Simulation summary

We ran r²SCAN on ScCuIn (space group Pmma) and found that its colour CIELAB (L*) is 79, its colour CIELAB (a*) is 1, its colour CIELAB (b*) is 5 and its colour CIELAB (C*) is 5. When Zn3Ga4Al (space group R-3m) is calculated with r²SCAN, the colour CIELAB (L*) is 95, the colour CIELAB (a*) is 0.00, the colour CIELAB (b*) is -1 and the colour CIELAB (C*) is 1.